Formula & Symmetry & Method & Direct contribution to the absorption coefficient at 589 nm [per μm] \\
\hline
CsRbRu₂S₄ & Cm & r2SCAN+rVV10 shifted to the HSE06 gap & 18 \\
KCoUSe3 & Cmcm & r2SCAN+rVV10 shifted to the HSE06 gap & 18 \\
CoSCl & Pmmn & r2SCAN+rVV10 shifted to the HSE06 gap & 50 \\
MgMnV(PO₄)₂F₂ & P1 & r2SCAN+U shifted to the HSE06 gap & 8.7 \\
Fr2RhO3 & Cmcm & r2SCAN+rVV10 shifted to the HSE06 gap & 13 \\
Zr₂BrCl₃ & P6̄m2 & r2SCAN+rVV10 shifted to the HSE06 gap & 19 \\
CsRbTe₅ & Cm & r2SCAN+rVV10 shifted to the HSE06 gap & 25 \\
C₂₄H₂₄N₂O₂ & P1̄ & r2SCAN+rVV10 shifted to the HSE06 gap & 6.9 \\
SrZnF₅ & C2/c & r2SCAN shifted to the HSE06 gap & 12 \\
K₂Tl₂S₃ & C2/m & r2SCAN+rVV10 shifted to the HSE06 gap & 57 \\
PoS₂ & C2/m & r2SCAN shifted to the HSE06 gap + spin-orbit coupling & 28 \\
CdPt₃O₆ & Cmmm & r2SCAN shifted to the HSE06 gap & 7.4 \\
K₃CmF₈ & I4/mmm & r2SCAN shifted to the HSE06 gap & 5.0 \\
Ca2SnS3 & Immm & r2SCAN shifted to the HSE06 gap & 4.6 \\
CsK₃ZnSb₂ & P6₃/mmc & r2SCAN+rVV10 shifted to the HSE06 gap & 4.8 \\
NiV₃(PO₄)₄ & Pm & r2SCAN+U shifted to the HSE06 gap & 7.6 \\
CsICl₃ & I4/mmm & r2SCAN shifted to the HSE06 gap + spin-orbit coupling & 8.6 \\
Na₂As₂Se₅ & C2/m & r2SCAN+rVV10 shifted to the HSE06 gap & 31 \\
Sr₃PbTe₄ & Pmmm & r2SCAN shifted to the HSE06 gap + spin-orbit coupling & 20 \\
Rb₆Pd₂O₅ & Cm & r2SCAN shifted to the HSE06 gap & 52 \\
Ba₃Sr₅Mo₈O₂₄ & P222 & r2SCAN+U shifted to the HSE06 gap & 24 \\
RbCoVSe₃ & P2₁/m & r2SCAN shifted to the HSE06 gap & 36 \\
strontium molybdate(IV) (SrMoO₃) & Ibam & r2SCAN+U shifted to the HSE06 gap & 26 \\
C22H10Cl4N2 & P-1 & r2SCAN+rVV10 shifted to the HSE06 gap & 6.8 \\